Rh (fcc) sigma-3 (111)[1-10] symmetric tilt grain boundary containing Ni, one solute atom per 0.75 nm²; r²SCAN (remark: this method missed its lab check); energy change on moving the solute from a substitutional site in bulk Rh to the most stable segregation site: -0.05 eV